DFT results

| compound | space group | system | functional | result |
|---|---|---|---|---|
| Mn3ZnGa4 | P4/mmm | - | r2SCAN meta-GGA | formation energy from the elements -0.16 eV/atom |
| K5As4 | P21/c | - | r2SCAN+rVV10 | D_calc 2.67 g/cm^3; energy relative to competing phases 112 meV atom⁻¹; atomization energy per atom 2.35 eV/atom; Fermi-level density of states 0.09 per eV per atom |
| Sr4Ga6O13 | I-43m | - | HSE06 hybrid DFT | formation energy from the elements -2.33 eV/atom |
| Bi2Cu2Se5 | P3m1 | no spin | r2SCAN+rVV10 | D_calc 6.92 g/cm^3; atomization energy per atom 3.26 eV/atom; Fermi-level density of states 0.488 per eV per atom |
| KThAsSe | R3m | - | r2SCAN meta-GGA | shear modulus of elasticity 24 GPa; Young modulus 60 GPa |
| MgTi2N3 | Immm | - | r2SCAN meta-GGA | cell volume per atom 9.6 Å³/atom |
| purple gold (AuAl2) | - | (111)-oriented surface | DFT (PBEsol) | surface energy 1.21 J/m² |
| D024 HfPd3 | P63/mmc | - | r2SCAN meta-GGA | calculated energy band gap 0.00 eV |